Simulation summary

We ran r2SCAN+D3(BJ) on TiSnS₄ (space group P3m1, trigonal) ((0001)-plane biaxial strain: -3%, cell clamped out of plane) and found that its lowest optical phonon at the zone centre (negative if imaginary) is 30.02 cm⁻¹. When VC₂ (space group P6/mmm, hexagonal) (same cell size and shape as VB₂) is calculated with DFT-PBEsol, the lowest optical phonon at the zone centre (negative if imaginary) is -457.6 cm⁻¹. We ran DFT-PBEsol on Ce₄Mn₄SiGe₃ (space group I4mm, tetragonal) (at 10 GPa) and found that its lowest optical phonon at the zone centre (negative if imaginary) is 64.04 cm⁻¹. When ZrTaW₂Ge₂ (space group P4mm, tetragonal) is calculated with DFT-r2SCAN, the lowest optical phonon at the zone centre (negative if imaginary) is 81.52 cm⁻¹. We ran DFT-PBEsol on LaLuTa2O8 (space group C2) and found that its lowest optical phonon at the zone centre (negative if imaginary) is 97.26 cm⁻¹. We ran DFT-PBEsol on MgMnCr₄Se₈ (space group F4̄3m, cubic) and found that its lowest optical phonon at the zone centre (negative if imaginary) is 83.56 cm⁻¹. We ran PET-OMat-S (machine-learned potential) on ordered LiCl₀.₇₅Br₀.₂₅ (space group Pm3̄m, cubic) ((001) in-plane biaxial strain of -1.2%) and found that its lowest optical phonon at the zone centre (negative if imaginary) is 59.65 cm⁻¹. We ran DFT-r2SCAN on B₂NP (space group P4̄m2, tetragonal) and found that its lowest optical phonon at the zone centre (negative if imaginary) is 269.8 cm⁻¹, its mean lattice thermal conductivity at 300 K is 80.60 W/(m K), its lattice thermal conductivity across the c axis at 300 K is 88.13 W/(m K), its lattice thermal conductivity along the c axis at 300 K is 65.53 W/(m K) and its mean lattice thermal conductivity at 300 K with a single isotope of each element is 84.97 W/(m K).